Calculated properties

We ran r2SCAN ΔSCF on r2SCAN+rVV10 geometries on an O atom (in Cl3H2HfO3Sn; bonded to H and Sn; accepting an H bond from O) of the adsorbed product of the step Sn-O-H* + HfCl4 → Sn-O-HfCl3* + HCl (earlier: SnCl4 binds at O-H and loses Cl as HCl, then H2O replaces the grafted group's Cl with OH, releasing HCl (three times)) on α-cristobalite SiO2(101) with 4.9 Q³ silanols/nm² (surface concentration Γ = 0.61 nm⁻²) (remark: its lab check passed, but had no case like this; the product may have lower forms) and found that its oxygen 1s ionisation energy referred to the adsorbate-free surface's vacuum level after calibration against a single measured line is 538.66 eV, its O 1s BE shift from the substrate signal is 0.69 eV, its initial-state contribution to the substrate-referenced oxygen 1s binding-energy shift is 0.84 eV and its O 1s final-state shift vs. the substrate line is -0.15 eV.

When an O atom (in C2F3O2; bonded to C, and to Al of the surface) of reacted CF3COOH (split into C2F3O2 (on Al) and H (on O)) on pristine α-Al2O3(0001) (surface concentration Γ = 0.73 nm⁻²) is calculated with HSE06 ΔSCF on r2SCAN+rVV10 geometries (remark: its lab check passed, but had no case like this; other products may be lower), the oxygen 1s ionisation energy referred to the adsorbate-free surface's vacuum level after calibration against a single measured line is 537.68 eV and the O 1s BE shift from the substrate signal is 2.44 eV.

When a surface O atom (bonded to H and 2 Hf; 0.1 Å above the adsorbate-free surface's top heavy atom) beside reacted H2S (split into SH (on Hf) and H (on O)) on bare (-111) surface of monoclinic HfO2 (surface concentration Γ = 0.76 nm⁻²) is calculated with r2SCAN ΔSCF on r2SCAN+rVV10 geometries (remark: its lab check passed, but had no case like this; other products may be lower), the oxygen 1s ionisation energy referred to the adsorbate-free surface's vacuum level after calibration against a single measured line is 537.03 eV, the O 1s BE shift from the substrate signal is 1.55 eV, the initial-state contribution to the substrate-referenced oxygen 1s binding-energy shift is 0.44 eV and the O 1s final-state shift vs. the substrate line is 1.11 eV.

We ran r2SCAN ΔSCF on r2SCAN+rVV10 geometries on a surface O atom (bonded to 3 Mo, and to Mo of the adsorbate; level with the adsorbate-free surface's top heavy atom; one of 2 alike) beside reacted MoOCl4 (split into Cl3MoO (on Mo and O) and Cl (on Mo)) on Mo(110), with half a layer of O in threefold hollows (2×1) (coverage 0.89 per nm²) (remark: its lab check passed, but had no case like this; other products may be lower) and found that its O 1s core-level binding energy relative to E_F (calibrated against one experimental peak) is 530.35 eV.

We ran PBEsol ΔSCF on r2SCAN+rVV10 geometries on a surface O atom (bonded to Si, and to Si of the adsorbate; 0.1 Å above the adsorbate-free surface's top heavy atom) beside the adsorbed product of the step O-H* + SiMe3(NMe2) → O-SiMe3* + HNMe2 on Si0.5Ge0.5(100) with Si–OH and Ge–H on every dimer, alternating sides along the dimer row (surface concentration Γ = 0.82 nm⁻²) (remark: its lab check passed, but had no case like this; one random arrangement of the alloy; the product may have lower forms) and found that its oxygen 1s ionisation energy referred to the adsorbate-free surface's vacuum level after calibration against a single measured line is 535.82 eV.